First-principles data

Ga-Zn-O in the amorphous phase (Ga:Zn at. ratio 5:1), Ga atom (bonded to 5 O at 1.83 to 2.00 Å), defect-free quenched configuration #1 by r²SCAN (remark: such values missed their lab check; a learned potential made the glass) => C_Q (e²qQ/h) of ⁷¹Ga -7.7 MHz, ηQ 0.73
underdense amorphous InGaZnO₄ of density 5.24 g/cm³, Ga atom (bonded to 4 O; 2.70 Å from the defect) at an O vacancy holding one H (charge +1; as H on metal; the missing O was bonded to 2 Ga and 1 Zn; nearest metals Ga at 1.8 Å, Zn at 2.0 Å, Ga at 2.7 Å, Zn at 3.1 Å and Zn at 3.6 Å) by r²SCAN (remark: such values missed their lab check; a learned potential made the glass) => C_Q (e²qQ/h) of ⁷¹Ga 31.1 MHz, ηQ 0.82
a-Ga₂O₃, Ga atom (bonded to 5 O at 1.87 to 2.07 Å), defect-free quenched configuration #4 by LAK on r²SCAN geometries (remark: such values missed their lab check; a learned potential made the glass) => C_Q (e²qQ/h) of ⁷¹Ga -15.7 MHz
In-Ga-O in the amorphous phase (In:Ga at. ratio 1:1), Ga atom (neighbours O at 1.87, 1.87 and 1.89 Å; H at 1.56 Å; nearest metal Ga at 3.18 Å; 1.56 Å from the defect) at interstitial H (charge -1; as H on metal; nearest metals Ga at 1.6 Å, Ga at 2.5 Å, Ga at 2.5 Å, In at 2.9 Å and Ga at 3.2 Å) by r²SCAN (remark: such values missed their lab check; a learned potential made the glass; usually not the lowest form at this charge) => C_Q (e²qQ/h) of ⁷¹Ga -20.0 MHz, ηQ 0.31
amorphous In-Ga-Zn oxide (In:Ga:Zn = 2:1:3), Ga atom (bonded to 5 O; 3.15 Å from the defect) at an O vacancy holding two H (charge +2; as one H on metal and a hydroxyl; the missing O was bonded to 1 In and 3 Zn; nearest metals Zn at 1.7 Å, Zn at 2.2 Å, Zn at 2.2 Å, In at 2.5 Å and Zn at 3.0 Å) by HSE06 on r²SCAN geometries (remark: such values missed their lab check; a learned potential made the glass) => C_Q (e²qQ/h) of ⁷¹Ga 7.8 MHz
a-InGaZnO (In:Ga:Zn = 4:2:3), Ga atom (bonded to 5 O; 3.55 Å from the defect) at an O vacancy (charge +2; the missing O was bonded to 2 In and 2 Ga; nearest metals Ga at 2.3 Å, In at 2.3 Å, Ga at 2.6 Å, In at 2.6 Å and In at 3.4 Å) by r²SCAN (remark: such values missed their lab check; a learned potential made the glass) => C_Q (e²qQ/h) of ⁷¹Ga -21.5 MHz, ηQ 0.29
amorphous In-Ga-Zn oxide (In:Ga:Zn = 1:3:2), Ga atom (bonded to 4 O; 3.85 Å from the defect) at an O vacancy holding one H (charge +1; as H on metal; the missing O was bonded to 1 In and 2 Ga; nearest metals Ga at 1.8 Å, In at 2.1 Å, Ga at 2.8 Å, Ga at 3.2 Å and Ga at 3.2 Å) by LAK on r²SCAN geometries (remark: such values missed their lab check; a learned potential made the glass) => C_Q (e²qQ/h) of ⁷¹Ga 18.6 MHz
a-InGaZnO (In:Ga:Zn = 1:3:6), Ga atom (bonded to 4 O; 2.49 Å from the defect) at an O vacancy (charge +2; the missing O was bonded to 1 Ga and 3 Zn; nearest metals Zn at 2.1 Å, Zn at 2.4 Å, Ga at 2.5 Å, Ga at 2.9 Å and Zn at 3.2 Å) by HSE06 on r²SCAN geometries (remark: such values missed their lab check; a learned potential made the glass; the structure isn't a minimum in HSE06; includes a lasting rearrangement of the glass; the sign means little, as η is near 1) => C_Q (e²qQ/h) of ⁷¹Ga -9.8 MHz
a-InGaZnO (In:Ga:Zn = 2:2:1), Ga atom (bonded to 4 O; 2.77 Å from the defect) at interstitial H (charge -1; as a hydroxyl; nearest metals In at 2.5 Å, In at 2.7 Å, Ga at 2.8 Å, In at 2.8 Å and In at 2.9 Å) by r²SCAN (remark: such values missed their lab check; a learned potential made the glass; metals trap two of the electrons, and in HSE06 such forms are almost never as stable as charge +1) => C_Q (e²qQ/h) of ⁷¹Ga -17.9 MHz, ηQ 0.33
Ga-Zn-O in the amorphous phase (Ga:Zn at. ratio 1:2), Ga atom (bonded to 4 O; 3.35 Å from the defect) at interstitial H (charge +1; as a hydroxyl; nearest metals Zn at 2.5 Å, Zn at 2.5 Å, Zn at 2.7 Å, Zn at 2.9 Å and Zn at 3.2 Å) by LAK on r²SCAN geometries (remark: such values missed their lab check; a learned potential made the glass; includes a lasting rearrangement of the glass) => C_Q (e²qQ/h) of ⁷¹Ga -5.3 MHz
a-InGaZnO (In:Ga:Zn = 1:2:1), Ga atom (bonded to 5 O; 3.70 Å from the defect) at an O vacancy holding one H (charge -1; as H on metal; the missing O was bonded to 1 Ga and 3 Zn; nearest metals Zn at 1.7 Å, Zn at 1.8 Å, Zn at 2.3 Å, Ga at 2.8 Å and In at 3.5 Å) by LAK on r²SCAN geometries (remark: such values missed their lab check; a learned potential made the glass; metals trap two of the electrons, and in HSE06 such forms are almost never as stable as charge +1; the sign means little, as η is near 1) => C_Q (e²qQ/h) of ⁷¹Ga -9.0 MHz
amorphous Ga-Zn oxide (Ga:Zn = 2:1), Ga atom (bonded to 5 O; to 4 O without the defect; 3.70 Å from the defect) at an O vacancy holding one H (charge +1; as H on metal; the missing O was bonded to 3 Ga; nearest metals Ga at 1.8 Å, Ga at 2.0 Å, Ga at 2.3 Å, Ga at 3.3 Å and Zn at 3.4 Å) by HSE06 on r²SCAN geometries (remark: such values missed their lab check; a learned potential made the glass) => C_Q (e²qQ/h) of ⁷¹Ga -16.7 MHz